DFT results

RbScHgBr6(11-20) in No. 149, slab thickness = 7.1 Å / DFT (PBEsol) / electron affinity χ 4.36 eV